r2SCAN meta-GGA run on amorphous ternary oxide containing gallium and zinc in a mole ratio of 1 to 2, 18 O atoms (those within 4 Å of the defect) at an O vacancy with one H 3.9 Å away (charge -1; as H on metal; the missing O was bonded to 1 Ga and 3 Zn; the metals nearest to the vacant site are Zn at 1.5 Å, Zn at 1.6 Å, Zn at 1.8 Å, Zn at 2.0 Å and Zn at 3.3 Å) (remark: not checked against measurements; a learned potential made the glass; metals trap two of the electrons, and in HSE06 such forms are almost never as stable as charge +1; without the cell's charged background, about 0.2 eV higher per unit of positive charge) finished: mean initial-state O 1s binding-energy shift (relative to the same atoms without the defect) = 0.05 eV
r2SCAN meta-GGA run on a-InGaZnO₄, 12 O atoms (those within 4 Å of the defect) at an O vacancy (charge +2; the missing O was bonded to 1 In, 1 Ga and 2 Zn; nearest metals Zn at 1.9 Å, Ga at 2.0 Å, Zn at 2.4 Å, In at 2.5 Å and Ga at 3.2 Å) (remark: not checked against measurements; a learned potential made the glass; without the cell's charged background, about 0.2 eV higher per unit of positive charge) finished: mean initial-state O 1s binding-energy shift (relative to the same atoms without the defect) = 0.11 eV